DFT results

clean surface of amorphous HfO2, ligand transfer O* + Hacac → O-H* + acac*, which hands acac to a top Hf atom (originally bonded to 5 O), 1.19 nm² cell
functional: r2SCAN+rVV10
remark: one patch of a glass that a learned potential made
length of the new O-Hf bond in the product: 2.13 Å
length of the new H-O bond in the product: 0.96 Å